Re on Si's site in β-Si3N4 (space group P63/m) (charge +1, spin 1, about Cs symmetry, nucleus: Si with 4 N at 1.71 to 1.75 Å, 3.15 Å from the atom with the most spin) was studied in HSE06 (remark: the isotropic part lacks core polarization), where its A_iso(²⁹Si) equals -9.77 MHz and its ²⁹Si anisotropic HFCC A_aniso (A∥ = A_iso + 2A_aniso) equals -1.26 MHz.